Simulation summary

* GaNdO4Sr [No. 62], Hf(Ga): a hydrogen-like model (on r²SCAN's band mass) (remark: a hydrogen-like estimate; 4f levels left out) deepest defect level from the nearest band edge (HSE06) 0.05 eV, hafnium donor binding energy below the conduction band edge with the HSE06 hybrid functional 0.05 eV